Computed values

[transition-state theory on rev-vdW-DF2//r2SCAN+rVV10] amorphous Si₃N₄ film surface with NH₂ and NH site densities of 4.3 and 4.3 nm⁻², respectively, reaction N-H* + MoCl5 → N-MoCl4* + HCl at a full inhibitor layer of benzotriazole (bound by benzotriazole + NH2* → C6H4N3* + NH3; 3.4 per nm²), less one molecule per cell,, cell footprint 1.16 nm², gas pressure set to 10 Pa (remark: not checked against measurements; from a constrained structure, not a true saddle; its edge-sharing tetrahedra may be unusually reactive; one patch of a glass that a learned potential made; the products lie above the transition state; the slab has a lower form; with estimated vibrations): Arrhenius activation energy of the reaction from the adsorbed state (400 °C) = 0.52 eV, log10 of the rate constant of the reaction from the adsorbed state in s⁻¹ (400 °C) = 9.3, log10 of the reaction probability per collision (400 °C) = -2.2
[transition-state theory on rev-vdW-DF2//r2SCAN+rVV10] a-Al₂O₃ with a surface OH coverage of 7.2 per nm², reaction Mo(cht)(CO)3 → Mo(cht)(CO)2* + CO (Mo(cht)(CO)3 = tricarbonyl(cycloheptatriene)molybdenum) at a full inhibitor layer of (dimethylamino)trimethylsilane (bound by SiMe3(NMe2) + H* → SiC3H9* + C2H7N; 2.7 per nm²), less one molecule per cell,, cell footprint 1.11 nm², gas pressure set to 10 Pa (remark: not checked against measurements; an unconfirmed saddle; one patch of a glass that a learned potential made; the slab has a lower form; with estimated vibrations): Arrhenius activation energy of the reaction from the adsorbed state (250 °C) = 1.75 eV, log10 of the rate constant of the reaction from the adsorbed state in s⁻¹ (250 °C) = -3.7, log10 of the reverse rate constant in s⁻¹ (250 °C) = 3.6, log10 of the reaction probability per collision (250 °C) = -16.1